First-principles data

Within vdW-DF-C09, a Sb-for-Si substitution in β-yttrium disilicate (space group C2/m, no. 12) (1-in-6 replacement) (remark: doubtful: it includes the strain energy of another functional's geometry) is found to have an energy of substitution of 6.7 eV.
Within DFT (LDA), an In-for-Ga substitution in GaAl2N3 (space group Cmc2_1, no. 36) (1-in-4 replacement) (remark: doubtful: it includes the strain energy of another functional's geometry) is found to have an energy of substitution of 1.6 eV.
A Te-for-Sb substitution in ordered In0.5Al0.5As0.5Sb0.5 (space group P3m1, no. 156) (1-in-9 replacement) was studied in DFT (r2SCAN) (remark: doubtful: it includes the strain energy of another functional's geometry), where its energy of substitution equals 0.1 eV.
Within PBE+D3(BJ), As substituting for S in Ga2CS (space group R3m) (1 in 7) is found to have an energy of substitution of 1.8 eV.
Within MS2, a B-for-C substitution in β-silicon carbide (1-in-27 replacement) (remark: doubtful: it includes the strain energy of another functional's geometry) is found to have an energy of substitution of 2.5 eV.
Within DFT (PBEsol), a Se-for-Cl substitution in a sheet of ordered Ge2PBr0.5Cl0.5 (1-in-4 replacement) is found to have an energy of substitution of 1.3 eV.
A Cl-for-O substitution in scheelite hafnium germanate (1-in-16 replacement) was studied in DFT (PBE) (remark: doubtful: it includes the strain energy of another functional's geometry), where its energy of substitution equals 5.4 eV.
P substituting for S in a sheet of TiSTe (under +3% of biaxial strain in its plane, 1 in 12) was studied in DFT (PBE) (remark: doubtful: it includes the strain energy of another functional's geometry), where its energy of substitution equals 1.6 eV.
Within PET-MAD-S 1.6 (machine-learned potential), a Cd-for-In substitution in ordered In0.5Al0.5P0.5Sb0.5 (space group P3m1, no. 156) (1-in-9 replacement) is found to have an energy of substitution of 0.2 eV.
Within DFT (r2SCAN), Sc substituting for Ga (site 2 of 2) in MgGa2GeN4 (space group I-4) (1 in 10) is found to have an energy of substitution of -1.9 eV.
Within DFT (PBE), a Ti-for-Al substitution in MgScAlO4 (space group R3m, no. 160) (ε_biaxial = +0.5%, strain plane (0001) in the ordered-cell basis, doping level 1/4) is found to have an energy of substitution of 1.3 eV.
Within DFT (LDA), a Ge-for-Sn substitution in cubic K2Sn2O3 (1-in-8 replacement) (remark: doubtful: it includes the strain energy of another functional's geometry) is found to have an energy of substitution of -0.1 eV.